Calculated properties

ordered In$_{2}$S$_{0.5}$Se$_{1.5}$Te [R3m] | r²SCAN+D3(BJ) (remark: without LO-TO splitting) | ω$_{max}$(Γ) 247 cm^-1
AuCu$_{4}$Hf [F$\bar{4}$3m] | HSE06 (remark: without LO-TO splitting) | ω$_{max}$(Γ) 326 cm^-1
Mg3Mn2HgTe6 [P3m1] | MACE-MPA-0 (machine-learned potential) (remark: not the ground state; without LO-TO splitting) | ω$_{max}$(Γ) 252 cm^-1
NbPt$_{2}$ [Immm], under uniaxial strain of +3% in the [010] direction, other dimensions fixed | r2SCAN (remark: without LO-TO splitting) | ω$_{max}$(Γ) 175 cm^-1
Al$_{3}$Co [P4/mmm] | EAM (force field) (remark: without LO-TO splitting) | ω$_{max}$(Γ) 301 cm^-1
ordered In$_{0.25}$Al$_{0.75}$As$_{0.25}$Sb$_{0.75}$ [Cm], biaxially strained by +3% in the (001) plane, cell otherwise fixed | SevenNet-0 (machine-learned potential) (remark: without LO-TO splitting) | ω$_{max}$(Γ) 271 cm^-1
TaIr5 [Cmmm], +1.5% biaxial strain in the (001) plane | HSE06 (remark: without LO-TO splitting) | ω$_{max}$(Γ) 209 cm^-1
HfMg$_{4}$O$_{8}$Si [F$\bar{4}$3m] | PET-OMat-S (machine-learned potential) (remark: without LO-TO splitting) | ω$_{max}$(Γ) 818 cm^-1
Co$_{3}$HfIn$_{3}$Zn$_{3}$Zr$_{2}$ [Imm2], (001) biaxial strain, ε = +0.5% | r2SCAN (remark: without LO-TO splitting) | ω$_{max}$(Γ) 232 cm^-1
Cl$_{4}$ORh$_{4}$S$_{3}$ [P3m1] | r²SCAN+rVV10 (remark: without LO-TO splitting) | ω$_{max}$(Γ) 500 cm^-1
NiPtSrZn$_{2}$ [Cmcm] | PBEsol (remark: without LO-TO splitting) | ω$_{max}$(Γ) 233 cm^-1
AuLaSn [P6$_{3}$mc] | PET-MAD-S 1.6 (machine-learned potential) (remark: without LO-TO splitting) | ω$_{max}$(Γ) 147 cm^-1